## PtTe (space group R-3m), under +2.25% shear between [11-20] and [1-100]
r2SCAN+D3(BJ) results
density of states within about 0.2 eV of the Fermi level: 0.439 states/eV per atom
mean Fermi velocity: 8.404 10⁵ m/s
energy relative to the unstrained cell: 1.459 meV/atom
shear stress: 0.898 GPa